Calculated properties

| formula | case | method | remark | log10 γ (reaction probability per gas-phase collision with the surface, no blocking by the layer, 300 °C) |
|---|---|---|---|---|
| MoO2Cl2(ads) → MoOCl2(ads) + O(ads) on Mo(110) at a Cl precoverage of 8.0 nm⁻² | A = 1.12 nm² | harmonic transition-state theory on optB88-vdW//rev-vdW-DF2 | the same calculation in rev-vdW-DF2 missed its lab check on clean surfaces' barriers; the saddle has no imaginary mode on a rigid slab; the layer rearranges into a higher form than its reference, and a lower one may exist; may be too fast, as any rise to the separated fragments isn't counted | -0.8 |
| reaction RuCp2* → Ru(cyclo[CCHCHCHCH])(Cp)* + H* on Ru(0001) precovered with 1.9 (Cp) per nm² | A = 1.59 nm² | harmonic transition-state theory on rev-vdW-DF2 | this method missed its lab check on clean surfaces' barriers; any barrier to entering the layer is left out; may be too fast, as any rise to the separated fragments isn't counted | 0.0 |
| O2* dissociation to 2 O* on Rh(111) pre-covered with 6.0 Cl atoms/nm² | A = 1.01 nm² | harmonic transition-state theory on optB88-vdW//rev-vdW-DF2 | the same calculation in rev-vdW-DF2 missed its lab check on clean surfaces' barriers; any barrier to entering the layer is left out | 0.0 |